Calculated properties

monoclinic HfO2 in P21/c, interstitial Mo, charge +2, spin 1, about Ci symmetry, nucleus: O with 4 Hf at 2.18 to 2.44 Å and 1 Mo at 2.37 Å, 2.37 Å from the atom with the most spin, mean of 2 alike by DFT-HSE06 (remark: the ground state is unsure) → principal ¹⁷O hyperfine value (smallest in size) 0.90 MHz, principal ¹⁷O hyperfine value (middle in size) -1.12 MHz, principal ¹⁷O hyperfine value (largest in size) 2.96 MHz, core-polarization part of the isotropic ¹⁷O hyperfine coupling -0.27 MHz